cubic diamond (C), beryllium at a substitutional site, charge 0, spin 1, about Cs symmetry, nucleus: C with 3 C at 1.50 to 1.51 Å and 1 Be at 1.74 Å, with the most spin, mean of 2 alike
functional: r2SCAN on HSE06 geometries
Voronoi spin population of the atom: 0.312 electrons

gas-phase formation of MoCl₂I₃ and HCl from MoCl₃I₂ and HI by protonolysis
functional: transition-state theory with Eckart tunneling on r2SCAN-D4//ωB97X-D3(BJ)
remark: the same calculation in ωB97M-V missed its lab check on rates
base-10 logarithm of the limiting high-pressure rate constant k_∞ in cm³ molecule⁻¹ s⁻¹ at 100 °C: -15.9
base-10 logarithm of the limiting high-pressure rate constant k_∞ in cm³ molecule⁻¹ s⁻¹ at 200 °C: -15.5
base-10 logarithm of the limiting high-pressure rate constant k_∞ in cm³ molecule⁻¹ s⁻¹ at 300 °C: -15.2
base-10 logarithm of the limiting high-pressure rate constant k_∞ in cm³ molecule⁻¹ s⁻¹ at 400 °C: -14.9

wurtzite AlN (space group P6₃mc), substitutional sodium impurity at the aluminum site, charge 0, spin 1, about Cs symmetry, nucleus: Na with 4 N at 2.15 to 2.21 Å, part of the defect, 2.21 Å from the atom with the most spin
functional: DFT-HSE06
remark: the isotropic part lacks core polarization
principal ²³Na hyperfine coupling constant (smallest in magnitude): 2.75 MHz
intermediate-magnitude principal value of the ²³Na hyperfine tensor: -3.40 MHz
principal component of the sodium-23 hyperfine interaction with the greatest magnitude: -19.4 MHz

C diffusion along the Σ5 (210)[001] symmetric tilt grain boundary in bcc Mo
functional: DFT-r2SCAN
remark: this method missed its lab check
barrier to interstitial diffusion of C along [001]: 1.48 eV
barrier to interstitial diffusion of C along [1-20]: 1.92 eV

cubic CdTe, complex of a substitutional silver impurity at the cadmium site and a substitutional phosphorus impurity at the tellurium site, in the q = +2 charge state
functional: DFT-r2SCAN
mean QTAIM charge q(Te) of 2 atoms 3.3 Å from the centre of the defect: -0.32 e
net Bader charge of one tellurium atom located 4.1 Å from the centre of the defect: -0.50 e
net Bader charge of one cadmium atom located 4.2 Å from the centre of the defect: 0.59 e
mean QTAIM charge q(Cd) of 2 atoms 4.4 Å from the centre of the defect: 0.57 e
net Bader charge of one cadmium atom located 4.6 Å from the centre of the defect: 0.61 e
mean QTAIM charge q(Cd) of 2 atoms 4.9 Å from the centre of the defect: 0.59 e

hydroxylated h-La₂O₃(0001) (10.0 OH nm⁻²), band of the O-H stretch of weakly hydrogen-bonded OH bonded to three La (2 modes per cell) at the reacting site after the step O-H* + MoO2Cl2 → O-MoO2Cl* + HCl, cell area 1.2 nm²
functional: rev-vdW-DF2
remark: one of several forms of this termination; the product may have lower forms
bond length averaged over the stretching bonds: 0.975 Å

an extra Ir atom in hydrogenated amorphous silicon carbonitride (SiCN:H) with 21% H, charge 0, mean over cells
functional: DFT-r2SCAN
remark: the glass is a bond-switching model; charge or spin leaves the guest in some cells
Bader net charge q_B of Ir at the top of the migration barrier: -0.34 e
total magnetisation at the diffusion saddle point: 1 μ_B
distance between Ir and the closest neighboring atom in the activated state of migration: 1.73 Å
strain energy of the glass at the transition state of migration: 3.71 eV

GaSb (space group F-43m), knocked-on gallium atom, 144-atom simulation box at 0 K, 4 bonded Sb neighbours, knock-on along [-1 0.15 0.55] at 46° to the direction towards one of them, Sb atom 4.9 Å forward along the recoil axis and 1.2 Å off it
functional: r2SCAN molecular dynamics
remark: not checked against measurements; the atoms were still rearranging at a trajectory's end
TDE for any surviving defect: 23.7 eV
displacement threshold T_d for generating any Frenkel pair: 26.0 eV

amorphous In-Zn oxide (In:Zn = 1:5), O atom (neighbours Zn at 2.02 Å (which has 4 O), Zn at 2.04 Å (5 O), Zn at 2.05 Å (4 O), In at 2.20 Å (6 O), Zn at 2.28 Å (5 O)), defect-free, quenched sample 5, 1 eV broadening, energy scale calibrated to ZnO's measured peak
functional: r2SCAN with half a core hole
remark: not checked against measurements; a learned potential made the glass
O K-edge σ_abs at peak 1 of 2: 0.95 Mb
O K-edge absorption cross section at the 2nd of 2 peaks: 1.24 Mb

amorphous oxide with a metal composition of In:Ga:Zn = 2:1:2, In atom (bonded to 5 O; 2.42 Å from the defect) at an O vacancy with one H 3.5 Å away (charge -1; as H on metal; the missing O was bonded to 1 In, 1 Ga and 1 Zn; the metals nearest to the vacant site are Zn at 1.7 Å, In at 1.9 Å, In at 2.4 Å, Zn at 3.3 Å and In at 3.4 Å)
functional: LAK on r2SCAN geometries
remark: such values missed their lab check, which had only other elements; a learned potential made the glass; it may ionize in a larger cell; metals trap two of the electrons, and in HSE06 such forms are almost never as stable as charge +1
QCC C_Q for In-115: 255 MHz

gaseous CH3CHF, name: 1-fluoroethyl radical
functional: G0W0@ωB97X-D3(BJ)//ωB97X-D3(BJ)
remark: not checked against measurements
binding energy of occupied level 7, counted from the highest, with levels of like energy grouped: 16.6 eV
binding energy of occupied level 8, counted from the highest, with levels of like energy grouped: 16.9 eV
binding energy of occupied level 9, counted from the highest, with levels of like energy grouped: 17.9 eV
binding energy of occupied level 10, counted from the highest, with levels of like energy grouped: 20.7 eV
binding energy of occupied level 11, counted from the highest, with levels of like energy grouped: 21.2 eV
binding energy of occupied level 12, counted from the highest, with levels of like energy grouped: 24.8 eV

Ir(111), with a quarter layer of O in fcc hollows (2×2), surface O atom (bonded to Ir, and to Ti of the adsorbate; 0.8 Å above the adsorbate-free surface's top heavy atom) beside reacted TiI4 (split into I3Ti (on Ir and O) and I (on Ir)), coverage 0.98 per nm²
functional: r2SCAN ΔSCF on r2SCAN+rVV10 geometries
remark: its lab check passed, but had no case like this; other products may be lower
O 1s core-level binding energy relative to E_F (calibrated against one experimental peak): 529.54 eV